DFT results

Formula & Symmetry & Case & Method & Remark & Calculated E_gap [eV] \\
\hline
Ru1 Si2 Y1 Zn1 & I-4m2 & - & LDA (VWN) & - & 0.00 \\
Hf1 Y1 Zr2 & Cmmm & - & HSE12s & - & 0.00 \\
Ag2 Ge1 Te4 Zn1 & I-4 & strained +2.4% in shear between [100] and [001] & PBEsol+U & doubtful: the gap is so narrow that the bands may be crossed or inverted & 0.05 \\
3R-moly disulfide & R3m & under 4 GPa pressure & DD-RSH-CAM & - & 1.11 \\
Cd1 Te5 Zn4 & R3m & - & TPSSh & - & 1.71 \\
Nb3 Se2 Te4 & P3m1 & under 1 GPa pressure & HISS & - & 0.00 \\
As4 In2 Sn1 Zn1 & I-42m & - & HSE & - & 0.50 \\
Ga6 S1 Se5 & P3m1 & under 1.5 GPa pressure & TASK & - & 1.96 \\
Bi1 I1 Zn1 & Cmcm & - & optPBE-vdW & - & 0.00 \\
Na5PS & P4/mmm & - & evGW@r2SCAN & - & 2.16 \\
Ga2AlP2Bi & I-4m2 & - & r²SCAN & - & 0.22 \\
Al2 As1 In2 P2 Sb1 & P1 & - & GGA-PBEsol & - & 0.79 \\